Calculated properties

1. HfZrO4 (hafnium zirconate) (Pc), Si_Hf–Ga_Hf complex, polar orthorhombic phase, Hf and Zr in alternate (001) planes, charge 0, spin 1/2, about C1 symmetry, nucleus: O with 1 Si at 1.74 Å and 1 Zr at 2.39 Å, with the most spin: DD-PBE0 on HSE06 geometries (remark: a lower, rearranged state exists) isotropic ¹⁷O hyperfine constant A_iso -44.3 MHz, electron–nuclear dipolar coupling constant T for ¹⁷O (A∥ = A_iso + 2T) -110 MHz, electric quadrupole interaction constant eQV_zz/h of O-17 -10.7 MHz, spin density integrated over the atom's Voronoi cell 0.696 electrons
2. hexagonal lanthanum sesquioxide, point defect Ni_La, net spin 3 μB at charge 0 and 2 μB at charge -1: HISS (remark: this method missed its lab check) ε(0/-) − Ev 1.87 eV, Ec − ε(0/-) 4.02 eV
3. amorphous indium gallium zinc oxide with an atomic ratio of In:Ga:Zn = 1:4:1, Ga atom (neighbours O at 1.87, 1.87, 1.91 and 2.01 Å; H at 1.80 Å; nearest metal In at 2.95 Å; 1.8 Å from the defect) at interstitial H (charge -1; as H on metal; nearest metals Ga at 1.8 Å, In at 1.9 Å, Ga at 2.8 Å, Ga at 3.0 Å and Zn at 3.2 Å): LAK ΔSCF on r2SCAN geometries (remark: not checked against measurements; a learned potential made the glass; usually not the lowest form at this charge; without the cell's charged background, about 0.2 eV higher per unit of positive charge) ΔEB(Ga 2p) with respect to the pristine-film Ga average -0.15 eV
4. clean (110) surface of rutile-phase GeO2 following HCl adsorption to a coverage of 3.7 molecules/nm², 1.07 nm² cell: HSE06//r2SCAN+rVV10 (remark: sensitive to the slab's thickness) E_VBM − E_vac for the upper half of the slab -8.40 eV, lowest unoccupied eigenvalue of the upper half of the slab, aligned to the vacuum level -4.58 eV
5. reaction Al(CH3CH(CH2)CH3)2(dmap)* → Al(CH3CH(CH2)CH3)(dmap)* + CH3CH(CH2)CH3* on Al-terminated Ni2Al3(10-11), dmap: 1-dimethylamino-2-propoxide: harmonic transition-state theory on RPBE//rev-vdW-DF2 log10 k_fwd (s⁻¹) at 200 °C 6.9, log10 k_fwd (s⁻¹) at 300 °C 7.9, log10 k_fwd (s⁻¹) at 400 °C 8.6, log10 of the reverse rate constant in s⁻¹ at 300 °C, per site at unit coverages -1.5, reactive sticking coefficient at 300 °C (log10) -11.2
6. hydroxylated α-cristobalite SiO2(101) with 4.9 single silanols per nm², reaction O-Hf(C5H5)2Me* + H2O → O-Hf(C5H5)2(OH)* + CH4 (co-reactant's ligand exchange; following O-H* + HfCp2Me2 → O-Hf(C5H5)2Me* + CH4; the grafted Hf is bonded to one O of the surface), 1.63 nm² cell: transition-state theory on r2SCAN+rVV10 (remark: this method missed its lab check on barriers; the saddle may be that of another motion) log rate (base 10, s⁻¹ per free site) with the gas at 1 Torr as the initial state, at 100 °C -3.2, log rate (base 10, s⁻¹ per free site) with the gas at 1 Torr as the initial state, at 200 °C -2.1, log rate (base 10, s⁻¹ per free site) with the gas at 1 Torr as the initial state, at 300 °C -1.4, log rate (base 10, s⁻¹ per free site) with the gas at 1 Torr as the initial state, at 400 °C -0.9, lg(k/s⁻¹), adsorbed state → TS, at 100 °C -0.4, lg(k/s⁻¹), adsorbed state → TS, at 200 °C 2.4
7. Hf(NH2)F(ads) on HfN(100) with Hf/N termination: rev-vdW-DF2 net adsorbate charge (Bader partitioning of the electron density) -0.29 e, work-function difference between the surface with and without the adsorbate, one adsorbate per 1.03 nm² -0.06 eV, largest harmonic frequency of the adsorbed species 3403 cm⁻¹
8. AlP (F-43m) with Mg on 6.25% of the Al sites (1.5×10²¹ cm⁻³), periodic array of neutral dopants, at the undoped r2SCAN lattice, no spin-orbit coupling: HSE06 on r2SCAN geometries (remark: not checked against measurements) hole–dopant scattering potential (rms matrix element × cell volume) for states 0.81 Å⁻¹ apart and 0.16 eV from the band edge 73 eV Å³
9. bare Si(100) in the p(2×2) buckled-dimer reconstruction, Ti atom (bonded to 4 I, and to Si of the surface) of intact adsorbed TiI4, coverage 0.85 per nm²: HSE06 ΔSCF on r2SCAN+rVV10 geometries (remark: its lab check passed, but had no case like this; its calibration, in a metal, may not carry over; at best metastable, as a reacted form is lower; less sure, as electrons probably drifted into a level that the hole pulls down; about the mean of a spin-split line; less sure for a transition metal in a compound) Ti 2p3/2 binding energy (referenced to the vacuum level of the adsorbate-free surface, calibrated to one measured line) 459.51 eV
10. Cu diffusion along the Σ7 (21-30)[0001] symmetric tilt grain boundary in hcp Ru: RPBE (remark: the same calculation in r2SCAN missed its lab check) ΔE_sub of Cu relative to the most stable Cu state there 0.00 eV, energy of the Cu–vacancy complex on Ru sites above the most stable Cu configuration there 0.73 eV, excess energy of interstitial or interstitialcy Cu over the most favorable Cu state there 0.89 eV
11. MgO (magnesium monoxide) (Fm-3m), vanadium-on-magnesium substitution, charge +3: r²SCAN (remark: such values missed their lab check, which had only other elements; the frozen core may make Mg's shifts 10 to 20% too large) Mg 2p ΔBE (initial state, defective minus perfect crystal, 9-atom average at 3.0 Å from the defect center) 1.25 eV
12. gaseous FeCl2(CO), name: carbonyldichloroiron: G0W0@ωB97X-D3(BJ)//ωB97X-D3(BJ) (remark: not checked against measurements) binding energy of occupied level 7 counted down from the HOMO, degenerate levels counted once 12.2 eV, binding energy of occupied level 8 counted down from the HOMO, degenerate levels counted once 12.3 eV, binding energy of occupied level 9 counted down from the HOMO, degenerate levels counted once 12.6 eV, binding energy of occupied level 10 counted down from the HOMO, degenerate levels counted once 13.2 eV, binding energy of occupied level 11 counted down from the HOMO, degenerate levels counted once 13.4 eV, binding energy of occupied level 12 counted down from the HOMO, degenerate levels counted once 14.4 eV
13. amorphous Ti60Si15C25 (a-Ti60Si15C25), melt-quenched, atoms at rest: r2SCAN + Kubo-Greenwood on PBEsol geometries (remark: this method missed its lab check on glasses; some light atoms bonded to each other; a learned potential made the glass) residual electrical resistivity 223 μΩ cm
14. hydroxyl-covered monoclinic ZrO2(-111) with a bridging OH density of 4.5 × 10¹⁴ cm⁻², Ti atom (in Cl3Ti; bonded to 3 Cl, and to 2 O of the surface) of the adsorbed product of the step O-H* + TiCl4 → O-TiCl3* + HCl, coverage 0.75 per nm²: r2SCAN+rVV10 (remark: the product may have lower forms) shortest Ti–Cl bond length 2.25 Å, maximum bond distance r_max(Ti–Cl) 2.38 Å, min. Ti-O bond length (to surface) 1.70 Å, maximum Ti–O bond distance to the substrate 2.00 Å, vertical distance above the highest heavy atom of the adsorbate-free surface 1.1 Å
15. B on Si's site near the interface of pseudomorphic Si0.75Ge0.25 on Si(001), 0.7 Å into the Si0.75Ge0.25 from interface 1: HISS (remark: one site in one model; shallow levels aren't counted) stable charge state across the Si0.75Ge0.25 band gap -1 e
16. amorphous InZnO_x (In/Zn = 1/2), O atom (bonded to 3 In; 3.24 Å from the defect) at an O vacancy holding one H (charge +1; as H on metal; the missing O was bonded to 2 In and 2 Zn; nearest metals Zn at 1.9 Å, In at 2.3 Å, Zn at 2.6 Å, In at 2.7 Å and Zn at 3.1 Å): HSE06 on r2SCAN geometries (remark: such values missed their lab check; a learned potential made the glass) C_Q (e²qQ/h) of ¹⁷O 4.57 MHz
17. hydroxylated monoclinic HfO2(-111) slab carrying 2.3 bridging and 2.3 terminal OH groups per square nanometer, band of the bend of OH bonded to Hf (one mode per cell) at the reacting site before the step O-H* + Si2Cl6 → O-Si(SiCl3)Cl2* + HCl (SiCl3 = trichlorosilyl), 1.3 nm² cell: PBEsol (remark: not checked against measurements) infrared intensity I⊥ (per cell, field perpendicular to the surface plane) 16 km/mol
18. CH4 adsorbed on Ge(111), with one Cl on each top Ge atom, coverage 0.80 per nm², intact: r2SCAN+rVV10 shortest nonbonded H···Cl distance between adsorbate H and surface Cl 3.27 Å, maximum adsorption-induced C–H bond length change 0.001 Å
19. clean W(100), one impact of a neutral 25 eV He atom, incident along the normal, on a line that passes 1.18 Å from W at the top and 1.79 Å from W at the top, slab at 0 K, depths below the host's highest atom, negative above it: r2SCAN molecular dynamics (remark: one trajectory, not a mean) depth of the incident particle at 12.5 fs 0.50 Å, depth of the incident particle at 15.3 fs 0.96 Å, depth of the incident particle at 30.4 fs 2.43 Å, depth of the incident particle at 46.3 fs 1.21 Å, depth of the incident particle at 87.4 fs 2.93 Å, depth of the incident particle at 140.3 fs 3.40 Å
20. gaseous ZrMeCl, name: chloro(methyl)zirconium: G0W0@ωB97X-D3(BJ)//ωB97X-D3(BJ) (remark: not checked against measurements; a ground state's spin is unsure) binding energy of occupied level 7 counted down from the HOMO, degenerate levels counted once 21.6 eV, binding energy of occupied level 8 counted down from the HOMO, degenerate levels counted once 23.9 eV, binding energy of occupied level 9 counted down from the HOMO, degenerate levels counted once 36.3 eV, binding energy of occupied level 10 counted down from the HOMO, degenerate levels counted once 37.3 eV
21. Hf0.5Zr0.5O2:(Al,Mo) in the polar Pca2₁ phase, on 12.5% and 6.25% of cation sites respectively, stress-free, one quasi-random Hf13Zr13Al4Mo2O64 cell, single domain, axis 1 the long one and 3 along the polarization as counted from fluorite: LDA (remark: not checked against measurements) piezoelectric coefficient e33 -2.53 C/m2, piezoelectric coefficient e31 -2.66 C/m2, piezoelectric coefficient e32 -2.61 C/m2, piezoelectric coefficient e15 -0.58 C/m2, piezoelectric coefficient e24 0.72 C/m2
22. clean (111) surface of bixbyite Sc2O3, ligand transfer O* + SOCl2 → O-SOCl* + Cl*, which hands Cl to a top Sc atom (originally bonded to 5 O), 1.67 nm² cell: rev-vdW-DF2//r2SCAN+rVV10 (remark: not checked against measurements; the ligand ends on another atom) Ea from the adsorbed state 0.60 eV, apparent activation barrier relative to the separated reactants -0.27 eV, Ea,rev 2.50 eV
23. C6H5NH2 adsorbed on bare Au(111), coverage 0.86 per nm², intact: r2SCAN+rVV10 (remark: the real surface's reconstruction is left out) surface preparation energy (distortion to the adsorption geometry) 0.02 eV, ΔE_def of the adsorbate 0.01 eV, interaction term of the adsorption energy, with adsorbate and surface in their deformed geometries -1.20 eV, nonlocal vdW term of the adsorption energy -0.61 eV
24. rutile tin(IV) oxide, Zn_Sn–Sb_Sn complex, charge 0, spin 1/2, about Cs symmetry, nucleus: Sn with 6 O at 2.00 to 2.13 Å, 2.13 Å from the atom with the most spin: HSE06 (remark: the isotropic part lacks core polarization) smallest-magnitude principal value of the ¹¹⁹Sn hyperfine tensor 138 MHz, principal ¹¹⁹Sn hyperfine coupling constant of intermediate magnitude 141 MHz, largest-magnitude principal value of the ¹¹⁹Sn hyperfine tensor 156 MHz